Simulation summary

SiTi [Pnma], bound B–vacancy pair, with the vacancy on the Si site,, boron with 2 Si and 7 Ti in its coordination shell by DFT (r2SCAN) => partial charge on boron from Bader analysis -1.55 e, V<sub>Bader</sub>(B) 14.7 Å³
W [Im-3m], diffusion of interstitial B, highest-energy TS for 3D migration, B neighbors: 4 W by DFT (r2SCAN) => partial charge on boron from Bader analysis -0.92 e, V<sub>Bader</sub>(B) 8.5 Å³
zinc-blende BN, C–vacancy defect pair (C<sub>N</sub>–V<sub>B</sub>), charge -2, atom: B with 1 C at 1.55 Å and 3 N at 1.55 to 1.61 Å, 1.6 Å from the defect by DFT (r2SCAN) => ground-state q<sub>Bader</sub>(B) 2.12 e, Bader charge difference Δq of B (defective minus pristine crystal) -0.07 e
wurtzite GaN, B–F defect pair (B<sub>Ga</sub>–F<sub>i</sub>), charge -1, atom: B with 1 F at 1.37 Å and 3 N at 1.63 Å, part of the defect by DFT (r2SCAN) => ground-state q<sub>Bader</sub>(B) 2.26 e
hydroxylated α-Al2O3(0001), with 15.3 bridging OH per nm², B atom (in B2H5; bonded to 3 H and B, and to O of the surface) of the adsorbed product of the step O-H* + B2H6 → O-B2H5* + H2, coverage 0.73 per nm² by r2SCAN on r2SCAN+rVV10 geometries (remark: the product may have lower forms) => ground-state partial charge on B from Bader analysis 2.05 e, final-state Bader charge of B, including the core-hole charge 0.79 e, Bader electron gain ΔN of the adsorbate in response to core ionization (overestimates the transferred charge) 0.51
Mo(110) with one threefold-site O atom per two top-layer Mo atoms (2×1 periodicity), B atom (in BCl2; bonded to 2 Cl, and to O of the surface) of reacted BCl3 (split into BCl2 (on Mo and O) and Cl (on Mo)), adsorbed at a surface density of 0.89 × 10¹⁴ per cm² by r2SCAN on r2SCAN+rVV10 geometries (remark: other products may be lower) => ground-state partial charge on B from Bader analysis 2.17 e, final-state Bader charge of B, including the core-hole charge 1.04 e, Bader electron gain ΔN of the adsorbate in response to core ionization (overestimates the transferred charge) 1.15
Ir(111) slab with a p(2×2) array of O adatoms in threefold fcc positions (¼ monolayer), B atom (in B2H4; bonded to 2 H and B, and to O and Ir of the surface) of reacted B2H6 (split into B2H4 (on Ir and O) and 2 × H (on Ir)), adsorbed at a surface density of 0.98 × 10¹⁴ per cm² by r2SCAN on r2SCAN+rVV10 geometries (remark: other products may be lower) => ground-state partial charge on B from Bader analysis 1.68 e, final-state Bader charge of B, including the core-hole charge 0.62 e, Bader electron gain ΔN of the adsorbate in response to core ionization (overestimates the transferred charge) 1.27